Formula	Case	Method	Remark	Mean reaction energy per molecule [eV]	Reaction energy of re-inserting the least stable molecule into the layer [eV]
amorphous Al2O3 with 7.2 OH per nm²	full inhibitor layer of acetic acid (bound by AcOH + OH* → C2H3O2* + H2O), 1.11 nm² cell, 5.4 molecules per nm²	r2SCAN+rVV10	this method missed its lab check on layers' densities and losses; one patch of a glass that a learned potential made; the full layer is unfavourable at 200 °C and 100 Pa; the slab has a lower form	-0.33	0.05